First-principles data

cobalt monoaluminide (space group Pm3̄m), C atoms dispersed at random in the lattice interstices, 6.1 per 100 host sites, ferromagnetic initial configuration
functional: LDA on PBEsol geometries
remark: not fully relaxed
mean absolute value of the on-site magnetic moments mi: 0.07 μB
maximum magnitude of the on-site magnetic moment: 0.48 μB

dicobalt silicide (space group Pnma), O atoms dispersed at random in the lattice interstices, 3.1 per 100 host sites, ferromagnetic initial configuration
functional: r2SCAN on PBEsol geometries
remark: any ferromagnetism of this host is weak, and may not be real; this functional tends to overestimate metals' moments
mean absolute value of the on-site magnetic moments mi: 0.57 μB
maximum magnitude of the on-site magnetic moment: 1.51 μB